First-principles data

Formula, Symmetry, System, Theory, Remark, Result
"WF6 on (1×1)-H/Ru(0001), H at fcc sites", -, "not dissociated, surface concentration 0.99E14 cm-2", r2SCAN+rVV10, -, net Bader charge on the adsorbate -0.15 e; work function change on adsorption 0.34 eV
otherwise Cl-passivated Si(001)-2×1 surface, -, "reaction H2Se(g) → SeH* + H* (dissociative adsorption) at the two atoms of one dimer (bare Si and bare Si), 2.36 nm² supercell", RPBE//r2SCAN+rVV10, r2SCAN+rVV10 missed its lab check on barriers, activation barrier (from the adsorbed state) 0.12 eV; transition-state energy (relative to the separated reactants) -0.50 eV; reverse barrier 1.65 eV
cubic cobalt silicide (CoSi2), "Fm-3m, #225", Ga-on-Co substitution, PBEsol + defect scattering theory, not checked against measurements, residual resistivity in the dilute limit 3.77 μΩ cm per at.%
otherwise H-passivated Si(001)-2×1 surface, -, "reaction SiH3CH3(g) → SiH2CH3* + H* (dissociative adsorption; SiH2CH3 goes to the Ge atom and H to the Si atom) at the two atoms of one dimer (bare Si and bare Ge), 2.36 nm² supercell", transition-state theory on ωB97M-V//r2SCAN+rVV10, r2SCAN+rVV10 missed its lab check on barriers, "log10 of the rate of crossing the barrier in s⁻¹ (from the gas at 1 Torr, per free site, 400 °C) 2.3; log10 of the rate of crossing the barrier in s⁻¹ (from the gas at 1 Torr, per free site, 600 °C) 2.2; log10 of the rate of crossing the barrier in s⁻¹ (from the gas at 1 Torr, per free site, 800 °C) 2.2; log10 of the rate of crossing the barrier in s⁻¹ (from the gas at 1 Torr, per free site, 1000 °C) 2.2; log10 of the rate constant of crossing the barrier in s⁻¹ (from the adsorbed state, 400 °C) 8.6; log10 of the rate constant of crossing the barrier in s⁻¹ (from the adsorbed state, 600 °C) 9.3"
addition reaction MoO2Br2 + HI → MoO(OH)Br2I in the gas phase, -, -, PW6B95-D3(BJ)//ωB97X-D3(BJ), "not checked against measurements; part of the path wasn't followed, so the barrier may be higher", "activation enthalpy at 298 K (from separated reactants, singlet path) 56.4 kJ/mol"
wurtzite ZnO, -, "interstitial Na (Na_i) diffusion, path: the lowest for long-range travel within one plane, charge +1", PBEsol, a rival form or path lies close; not checked against measurements, migration volume (positive if pressure raises the barrier) 5.1 Å³; slope of the migration barrier with tensile biaxial strain in the (001) plane 76 meV/%; slope of the migration barrier with tensile strain under uniaxial stress along [100] (minimum over orientations) 20 meV/%; slope of the migration barrier with tensile strain under uniaxial stress along [100] (maximum over orientations) 20 meV/%
o-HfO2, "Pca21, #29", "oxygen divacancy, energetically preferred configuration in each charge state", HSE06, not checked against measurements, "lowest principal value of the elastic dipole (positive if it expands the crystal) (charge -2, Fermi level at the valence band top) -10.1 eV; middle principal value of the elastic dipole (positive if it expands the crystal) (charge -2, Fermi level at the valence band top) 3.7 eV; highest principal value of the elastic dipole (positive if it expands the crystal) (charge -2, Fermi level at the valence band top) 5.7 eV"
amorphous silicon oxycarbide with 9% C and no H (modelled as Si42C10O64), -, "one H2 molecule, at one cell's bottleneck, in a ring of 10 Si, 1 C and 9 O atoms, centred 2.33 Å from the nearest atom of the undisturbed glass, closest contact H to O 2.20 Å", r2SCAN+rVV10, the glass is a bond-switching model, length of the hop over the barrier 4.6 Å; largest net move of an atom of the glass in the hop over the barrier 0.1 Å; barrier of that single hop from its shallower side (at coarser settings) 0.25 eV; barrier of that single hop from its deeper side (at coarser settings) 0.25 eV
gas-phase dissociative ionization e⁻ + SiCl2(py) → SiCl(py)⁺ + Cl + 2 e⁻, -, py: pyridine, ωB97M-V//ωB97X-D3(BJ), not checked against measurements, thermochemical threshold energy at 0 K 9.95 eV
free pair of neutral iodine and bismuth atoms, -, lowest-energy spin-unrestricted solution found, scalar-relativistic PBE0, unlike r2SCAN's, net number of unpaired spins (0.6 Å apart) 2; net number of unpaired spins (0.7 Å apart) 6
reaction HCl + V(O)(OH)2(OV(O)(OH)2) → V(O)Cl(OH)2 + V(O)(OH)3 in aqueous solution, -, "purely implicit solvation in pure water, undissociated molecules at 1 M", r2SCAN-D4/SMD//B3LYP-D4, checked against only a few measurements, Gibbs energy of reaction at 25 °C -17.3 kJ/mol
"CH2CHCH2/RhSi(011) adlayer system with Si termination (MnP-type, b < a < c)", -, supercell area of 1.58 nm², RPBE//rev-vdW-DF2, "not checked against measurements; a forced packing, past saturation", "mean formation energy per adsorbate (8.2 per nm², against CH4(g) and H2(g)) 4.82 eV"
Ni(CH2CHCH2)(CH2CHCH)/NiSi2(111) (Si-terminated), -, -, rev-vdW-DF2, -, shortest bond from adsorbate Ni to surface Si 2.26 Å; shortest bond from adsorbate Ni to surface Ni 2.58 Å; shortest bond from adsorbate C to surface Si 1.87 Å; longest Ni-C bond length within the adsorbate 2.21 Å; longest C-C bond length within the adsorbate 1.52 Å
pristine surface of amorphous InGaZnO4, -, "Ru atom (bonded to 10 C, and to Zn of the surface) of intact adsorbed Ru(EtCp)2, θ = 0.86 nm⁻²", PBEsol ΔSCF on r2SCAN+rVV10 geometries, "not checked against measurements; one small patch, and a learned potential made the glass; a bond of the surface opens; less sure for a transition metal in a compound", core-level Ru 3d5/2 binding-energy shift (relative to Ru bonded to 10 C in gaseous Ru(EtCp)2) 1.59 eV
reaction Ti(CH3CH(CH3)O)3* → Ti(CH3CH(CH3)O)2* + CH3CH(CH3)O* on N/Ti-terminated TiN(100), -, -, r2SCAN+rVV10//rev-vdW-DF2, this method puts whole depositions too far uphill, reaction energy (each species adsorbed separately) 0.70 eV
1 ML H(fcc)/Co(0001), -, "reaction aniline → C6H6N* + H* (by C-H scission), surface cell area 0.84 nm²", r2SCAN+rVV10, -, Bader charge of the reacting C atom at the transition state -0.15 e; Bader charge of the reacting H atom at the transition state -0.07 e